DFT results

compound  space group  theory  result
CoV3(PO4)4  P1  r2SCAN+U  electron density-of-states effective mass 3.4 m0; conduction band effective density of states N_c at 300 K 1.6e+20 cm⁻³; energy of the next same-spin conduction band above the lowest conduction band 0.32 eV; ΔE from CBM to opposite-spin CBM 1.05 eV; effective mass (holes) 7.5 m0; DOS effective mass m*_DOS (holes) 5.6 m0
Ba(BrO3)2  C2/c  DFT-r2SCAN  electron density-of-states effective mass 4.7 m0; conduction band effective density of states N_c at 300 K 2.6e+20 cm⁻³; spacing of the two lowest CBs 0.21 eV; effective mass (holes) 6.8 m0; DOS effective mass m*_DOS (holes) 12 m0; N_V (300 K) 1.1e+21 cm⁻³
InNa6Cl8  Fm-3m  DFT-r2SCAN  electron density-of-states effective mass 1.4 m0; conduction band effective density of states N_c at 300 K 4.3e+19 cm⁻³; energy of the next same-spin conduction band above the lowest conduction band 2.63 eV; effective mass (holes) 3.1 m0; DOS effective mass m*_DOS (holes) 3.4 m0; N_V (300 K) 1.6e+20 cm⁻³
C15H10Br2O  P-1  r2SCAN+rVV10  electron density-of-states effective mass 5.1 m0; conduction band effective density of states N_c at 300 K 2.9e+20 cm⁻³; spacing of the two lowest CBs 0.01 eV; effective mass (holes) 3.2 m0; DOS effective mass m*_DOS (holes) 6.5 m0; N_V (300 K) 4.2e+20 cm⁻³
PaLa2Rb2S6  C2/m  r2SCAN+rVV10  electron density-of-states effective mass 3.7 m0; conduction band effective density of states N_c at 300 K 1.8e+20 cm⁻³; energy of the next same-spin conduction band above the lowest conduction band 0.00 eV; ΔE from CBM to opposite-spin CBM 0.08 eV; DOS effective mass m*_DOS (holes) 10 m0; N_V (300 K) 8.2e+20 cm⁻³
AcMnIO6  P312  DFT-r2SCAN  electron density-of-states effective mass 0.62 m0; conduction band effective density of states N_c at 300 K 1.2e+19 cm⁻³; energy of the next same-spin conduction band above the lowest conduction band 0.69 eV; effective mass (holes) 20 m0; DOS effective mass m*_DOS (holes) 14 m0; N_V (300 K) 1.4e+21 cm⁻³
2H-barium manganite  P63/mmc  r2SCAN+U  electron density-of-states effective mass 1.6 m0; conduction band effective density of states N_c at 300 K 5e+19 cm⁻³; energy of the next same-spin conduction band above the lowest conduction band 0.11 eV; effective mass (holes) 3.4 m0; DOS effective mass m*_DOS (holes) 3.5 m0; N_V (300 K) 1.6e+20 cm⁻³
ErPtSb  F-43m  DFT-r2SCAN  electron density-of-states effective mass 0.050 m0; conduction band effective density of states N_c at 300 K 2.8e+17 cm⁻³; spacing of the two lowest CBs 1.24 eV; effective mass (holes) 0.22 m0; DOS effective mass m*_DOS (holes) 0.76 m0; N_V (300 K) 1.7e+19 cm⁻³
CrAuS2  R3m  DFT-r2SCAN  electron density-of-states effective mass 2.9 m0; conduction band effective density of states N_c at 300 K 1.2e+20 cm⁻³; energy of the next same-spin conduction band above the lowest conduction band 0.46 eV; effective mass (holes) 1.1 m0; DOS effective mass m*_DOS (holes) 1.9 m0; N_V (300 K) 6.5e+19 cm⁻³
V5FeO12  P1  r2SCAN+U  electron density-of-states effective mass 4.8 m0; conduction band effective density of states N_c at 300 K 2.6e+20 cm⁻³; energy of the next same-spin conduction band above the lowest conduction band 0.08 eV; ΔE from CBM to opposite-spin CBM 0.32 eV; effective mass (holes) 2.5 m0; DOS effective mass m*_DOS (holes) 1.7 m0
Ag3C2O6  P-1  r2SCAN+rVV10  electron density-of-states effective mass 2.8 m0; conduction band effective density of states N_c at 300 K 1.2e+20 cm⁻³; energy of the next same-spin conduction band above the lowest conduction band 1.63 eV; effective mass (holes) 1.7 m0; DOS effective mass m*_DOS (holes) 5.8 m0; N_V (300 K) 3.5e+20 cm⁻³
GaLa2SbO7  Imma  DFT-r2SCAN  electron density-of-states effective mass 0.37 m0; conduction band effective density of states N_c at 300 K 5.6e+18 cm⁻³; spacing of the two lowest CBs 1.74 eV; effective mass (holes) 5.4 m0; DOS effective mass m*_DOS (holes) 9.0 m0; N_V (300 K) 6.8e+20 cm⁻³